Simulation summary

HSE06+SOC predicts that tetragonal Ag2BeSnSe4 in I-42m has a Seebeck tensor component Saa at 600 K without doping of -383 μV K⁻¹, a Seebeck tensor component Saa at 900 K without doping of -272 μV K⁻¹, a thermopower S (undoped, c direction, 600 K) of -218 μV K⁻¹ and a thermopower S (undoped, c direction, 900 K) of -135 μV K⁻¹.
r2SCAN meta-GGA predicts that monoclinic lanthanum disulphide has a vibrational contribution to the free energy at 50 K of 34 meV atom⁻¹, a vibrational contribution to the free energy at 100 K of 31 meV atom⁻¹, a vibrational contribution to the free energy at 200 K of 13 meV atom⁻¹, a vibrational contribution to the free energy at 298 K of -15 meV atom⁻¹, a vibrational contribution to the free energy at 600 K of -143 meV atom⁻¹ and a vibrational contribution to the free energy at 1000 K of -372 meV atom⁻¹.
r2SCAN meta-GGA gives the sulfur 2p core state in tetragonal Ag6SiO4(SO4) in I4_1/amd (reference: 2H-TaS2, in space group 194) an electron binding energy with the valence band edge Ev taken as zero of 168.06 eV, a XPS chemical shift of 7.25 eV, a core-level shift in the initial-state approximation of 5.71 eV and a BE shift due to core-hole screening of 1.54 eV.
r2SCAN meta-GGA predicts that monoclinic Ag2Ga2SeS3 in C2 has a maximum longitudinal piezoelectric coefficient e33* of 0.29 C/m², a largest longitudinal piezoelectric charge coefficient of 6.2 pC/N, a max. shear d coefficient of 17.4 pC/N, an abs(dh) of 0.1 pC/N, a highest longitudinal piezoelectric coefficient g of 71.5 mV m/N and a square of the maximum thickness-mode electromechanical coupling factor of 1.0 %.
r2SCAN+SOC gives free holes in trigonal BiPtSbO6 in P-31c a Seebeck coefficient S at T = 600 K and doping concentration 1e+18 cm⁻³ of 738 μV K⁻¹, a Seebeck coefficient S at T = 600 K and doping concentration 1e+19 cm⁻³ of 539 μV K⁻¹, a Seebeck coefficient S at T = 600 K and doping concentration 1e+20 cm⁻³ of 341 μV K⁻¹ and a Seebeck coefficient S at T = 600 K and doping concentration 1e+21 cm⁻³ of 144 μV K⁻¹.
HSE06 hybrid DFT gives CdZn2Te3 in Cc a high-frequency dielectric constant of 7.28, a refraction index of 2.70, a Δn of 0.012, a R (below Eg) of 0.211 and a clamped-ion polarisability of 29.2 Å³ per formula unit.
r2SCAN meta-GGA gives tetragonal YCu2Ge2 in I4/mmm a Δa/a (%) per 1% ΔV/V of 0.35 and a relative change in cell parameter c (%) for a relative volume change of 1% of 0.30.
r2SCAN meta-GGA gives rhombohedral nickel subselenide in R32 a ħω_max of 35 meV.